Computed values

With HSE06, we obtain for Y3CoNi2 in P4/mmm an electronic DOS in a window of about ±0.2 eV centered on the Fermi energy of 0.460 states/eV per atom, a spin polarization near the Fermi level of 34.53 % and a maximum spin magnetic moment on a single atom of 1.625 μB.

Calculations on CoNi3 in R-3m with PBEsol yield an electronic DOS in a window of about ±0.2 eV centered on the Fermi energy of 1.220 states/eV per atom, an avg. Fermi velocity vF of 2.950 10⁵ m/s, a spin polarization near the Fermi level of -73.20 %, an arithmetic mean of the Voigt and Reuss shear moduli of 117.2 GPa, a VRH Young's modulus of 301.6 GPa and a stiffness matrix element C11 of 429.4 GPa.